Simulation summary

HSEsol gives S incorporated on the Se sublattice (S$_{\mathrm{Se}}$) (5-fold site) in orthorhombic AgYSrSe$_3$ (Cmcm) (1/18 substitution) a calculated maximum bandgap in the neighbourhood of the Fermi energy of 2.263 eV and a calculated energy of the lowest unoccupied state relative to the highest occupied state of 2.263 eV.